Computed values

According to r2SCAN+U shifted to the HSE06 gap, Cu$_2$FeScO$_4$ (P-3m1) has a calculated absorption threshold measured from the band-gap energy of 0.00 eV, an energy at which direct absorption first reaches 10 per micrometre of 2.26 eV, an α$_{direct}$ at λ = 589 nm of 6.6 per μm and a limiting efficiency of a 0.5-micrometre-thick solar cell based on the direct absorption spectrum of 22.1 %.